{"compound": "amorphous Ta₂O₅ with 4.7 OH/nm²", "system": "reaction Ru(PhEt)(Et-chd) → RuC8H12* + C8H10* (Ru(PhEt)(Et-chd) = (1-ethyl-1,4-cyclohexadiene)(ethylbenzene)ruthenium), 1.27 nm² cell", "method": "r²SCAN+rVV10", "remark": "crowded by its periodic images; one patch of a glass that a learned potential made; the saddle may be that of another motion; the slab has a lower form", "Ru-C distance at the transition state (a bond that the reaction breaks) [Å]": 3.17, "lower bound on the transition state's imaginary frequency [cm-1]": 53}
{"compound": "bare TiN(100) surface", "system": "reaction Ru(dmbd)(CO)3 → Ru(dmbd)(CO)2* + CO* (Ru(dmbd)(CO)3 = tricarbonyl(2,3-dimethylbutadiene)ruthenium), 1.16 nm² cell", "method": "r²SCAN+rVV10", "Ru-C distance at the transition state (a bond that the reaction breaks) [Å]": 2.24, "lower bound on the transition state's imaginary frequency [cm-1]": 125}
{"compound": "pristine Co(0001)", "system": "reaction Ru(tmm)(CO)3 → Ru(tmm)(CO)2* + CO* (Ru(tmm)(CO)3 = tricarbonyl(trimethylenemethane)ruthenium), 0.84 nm² cell", "method": "r²SCAN+rVV10", "Ru-C distance at the transition state (a bond that the reaction breaks) [Å]": 2.50, "lower bound on the transition state's imaginary frequency [cm-1]": 218}
{"compound": "clean C54-TiSi₂(001)", "system": "reaction Ru(dmbd)(CO)3 → Ru(dmbd)(CO)2* + CO* (Ru(dmbd)(CO)3 = tricarbonyl(2,3-dimethylbutadiene)ruthenium), 1.57 nm² cell", "method": "r²SCAN+rVV10", "remark": "other bonds change too; the slab has a lower form", "Ru-C distance at the transition state (a bond that the reaction breaks) [Å]": 2.36, "lower bound on the transition state's imaginary frequency [cm-1]": 259}